Crystal	Symmetry	Functional	Result
Fr2TlGaCl6	Fm-3m	r2SCAN+rVV10	NN Ga–Cl separation 2.37 Å; NN Tl–Cl separation 3.00 Å; NN Fr–Cl separation 3.81 Å
C6H9N3OS	P2_1/c	r2SCAN+rVV10	NN H–N separation 1.02 Å; NN H–O separation 1.04 Å; NN C–H separation 1.09 Å; NN C–N separation 1.16 Å; NN C–O separation 1.31 Å; minimum C–C interatomic distance 1.40 Å
Sc3CrFe8	R3m	r²SCAN	minimum Fe–Fe interatomic distance 2.45 Å; NN Sc–Fe separation 2.85 Å; NN Cr–Fe separation 2.88 Å
Sc6O5N	C2/m	r²SCAN	NN Sc–N separation 2.17 Å; NN Sc–O separation 2.22 Å
La2VZnN	P4/mmm	r²SCAN	NN V–N separation 1.93 Å; NN La–N separation 2.65 Å; NN La–Zn separation 3.28 Å
Tl3MoO3F3	R3	r²SCAN	NN Mo–O separation 1.76 Å; NN Mo–F separation 2.11 Å; NN Tl–F separation 2.66 Å
Ni3Ga	P6_3/mmc	r²SCAN	minimum Ni–Ni interatomic distance 2.48 Å; NN Ni–Ga separation 2.50 Å
scheelite-type potassium tetraoxotechnetate(VII)	I4_1/a	r²SCAN	NN Tc–O separation 1.72 Å; NN K–O separation 2.78 Å
Sc4NiPdCu2	R-3m	r²SCAN	NN Sc–Ni separation 2.73 Å; NN Sc–Cu separation 2.74 Å; NN Sc–Pd separation 2.82 Å
Rb3Nb3O6(BO3)2	P31m	r²SCAN	NN B–O separation 1.37 Å; NN Nb–O separation 1.83 Å; NN Rb–O separation 2.82 Å
LaYMg2Ni8	R3m	r²SCAN	minimum Ni–Ni interatomic distance 2.43 Å; NN Mg–Ni separation 2.83 Å; NN Y–Ni separation 2.87 Å; NN La–Ni separation 2.91 Å
Sc5Ga2Si	I4/mcm	r²SCAN	minimum Ga–Ga interatomic distance 2.62 Å; NN Sc–Ga separation 2.82 Å; NN Sc–Si separation 2.97 Å
Mg3In5Ga3	P-62m	r²SCAN	minimum Ga–Ga interatomic distance 2.64 Å; NN Mg–Ga separation 2.78 Å; NN In–Ga separation 2.88 Å; minimum In–In interatomic distance 3.07 Å
NaAg2AlF6	R-3	r²SCAN	NN Al–F separation 1.81 Å; NN Na–F separation 2.23 Å; NN Ag–F separation 2.40 Å
CaRh2In	P4/mmm	r²SCAN	NN Ca–Rh separation 2.83 Å; NN Rh–In separation 2.83 Å
CsAg3Ca4Br12	Im-3	r2SCAN+rVV10	NN Ag–Br separation 2.77 Å; NN Ca–Br separation 2.86 Å; NN Cs–Br separation 3.84 Å
KLaMgBr6	P-31c	r2SCAN+rVV10	NN Mg–Br separation 2.69 Å; NN La–Br separation 2.94 Å; NN K–Br separation 3.23 Å
Ba2Cu4USe6	P2_1/c	r²SCAN	NN Cu–Se separation 2.41 Å; NN U–Se separation 2.85 Å; NN Ba–Se separation 3.23 Å
GaSnBi	I4mm	r2SCAN+rVV10	NN Ga–Sn separation 3.00 Å; NN Ga–Bi separation 3.13 Å
BiNiTe	P2_13	r²SCAN	NN Ni–Te separation 2.62 Å; NN Bi–Ni separation 2.71 Å
ZrNiPd	C2/m	r²SCAN	NN Zr–Ni separation 2.58 Å; NN Zr–Pd separation 2.73 Å
HfTiRuIr	F-43m	r²SCAN	NN Hf–Ir separation 2.75 Å; NN Hf–Ru separation 2.75 Å; NN Ti–Ru separation 2.75 Å
Na2Mn3I2Cl6	R-3m	r2SCAN+U+rVV10	NN Mn–Cl separation 2.59 Å; NN Mn–I separation 2.79 Å; NN Na–Cl separation 2.94 Å
SrScBi3	Pbcm	r2SCAN+rVV10	NN Sc–Bi separation 3.01 Å; minimum Bi–Bi interatomic distance 3.16 Å; NN Sr–Bi separation 3.35 Å
C17H18N2O	P-1	r2SCAN+rVV10	NN C–H separation 1.08 Å; NN C–O separation 1.22 Å; NN C–N separation 1.28 Å; minimum C–C interatomic distance 1.39 Å
RbBa2PtO4	I4/mmm	r²SCAN	NN Pt–O separation 1.97 Å; NN Rb–O separation 2.56 Å; NN Ba–O separation 2.90 Å
Ti2Ni2Ag	P4/mbm	r²SCAN	NN Ti–Ni separation 2.50 Å; NN Ni–Ag separation 2.73 Å
PdGaCrO6	P4_2nm	r²SCAN	NN Cr–O separation 1.86 Å; NN Ga–O separation 1.95 Å; NN Pd–O separation 1.97 Å
vanadium(II) phosphate	P2_1/c	r2SCAN+U	NN P–O separation 1.53 Å; NN V–O separation 2.08 Å
Sr2Pd3Sb3	Immm	r2SCAN+rVV10	NN Pd–Sb separation 2.57 Å; NN Sr–Sb separation 3.41 Å; NN Sr–Pd separation 3.42 Å
LaBiZnFeO6	Pc	r2SCAN+U	NN Fe–O separation 1.87 Å; NN Zn–O separation 1.93 Å; NN Bi–O separation 2.09 Å; NN La–O separation 2.40 Å
Y2Co2Zn	C2/c	r²SCAN	minimum Co–Co interatomic distance 2.23 Å; NN Co–Zn separation 2.57 Å; NN Y–Co separation 2.87 Å